C$_{2}$LiO$_{2}$ [I4/m, tetragonal]
functional: DFT-r2SCAN
formation energy: -1.10 eV per atom

As$_{3}$PZr$_{5}$ [P6$_{3}$/mcm, hexagonal]
functional: DFT-r2SCAN
volume: 18.5 Å³ per atom

AuGaO$_{3}$ [Pmma, orthorhombic]
functional: r2SCAN+rVV10
magnetic moment: 0.00 μB per atom

BaHfN$_{2}$ [P4/nmm, tetragonal]
functional: DFT-r2SCAN
static dielectric constant: 27.6